Calculated properties

K3Ba2Cu2 in P-6m2 by PBEsol => magnetic moment 0.00 μB per atom
BeAuScSe3 in #164 by r2SCAN => volume 22.6 Å³ per atom
monoclinic lithium metaborate by r2SCAN => density 2.24 g/cm³, cohesive energy 5.91 eV/atom; vs expt.: density 2.18 g/cm³
HfRu3C in Pm-3m by PBEsol => density 12.44 g/cm³, states at Fermi level 0.27 per eV per atom
NbWO2Cl4 in #2 by r2SCAN+rVV10 => ratio of the highest to the middle plasma frequency 4.0
GaO in Cmc21 by an independent-particle absorption spectrum (r2SCAN+rVV10, shifted to HSE06's gap) => birefringence at 589 nm 0.233, refractive index at 589 nm 2.03, computed height of the onset of absorption above the band gap 0.02 eV
LiMgHg2 in #123 by r2SCAN => magnetic moment 0.00 μB per atom
Rb3TaO4 in #2 by r2SCAN+rVV10 => density 4.83 g/cm³, energy above competing phases -77 meV/atom, cohesive energy 5.22 eV/atom
Ca2Ti2P2H in I4/mmm by r2SCAN+rVV10 => density 3.36 g/cm³, energy above competing phases 117 meV/atom, cohesive energy 4.42 eV/atom, states at Fermi level 0.58 per eV per atom
ThBC in #63 by r2SCAN => volume 14.7 Å³ per atom
Mg2Rh4TlSn in #123 by r2SCAN => volume 15.8 Å³ per atom
Na2Be3Al2F14 in #1 by r2SCAN => electronic permittivity 1.73